Simulation summary

r2SCAN+rVV10 run on amorphous HfO2 with 6.7×10¹⁴ OH/cm², reaction O-H* + Hf(MeCp)2Me(OMe) → O-Hf(MeCp)2(OMe)* + CH4 (Hf(MeCp)2Me(OMe) = methoxo(methyl)bis(methylcyclopentadienyl)hafnium) at a full inhibitor layer of (dimethylamino)trimethylsilane (bound by SiMe3(NMe2) + H* → SiC3H9* + C2H7N; 2.5 per nm²), surface cell area 1.19 nm² (remark: a spectator ligand has slipped on or left its metal; one patch of a glass that a learned potential made) finished: net Bader charge of the reacting O atom at the TS = -1.29 e, net Bader charge of the reacting H atom at the TS = 0.48 e, net Bader charge of the reacting Hf atom at the TS = 2.41 e, net Bader charge of the reacting C atom at the TS = -0.46 e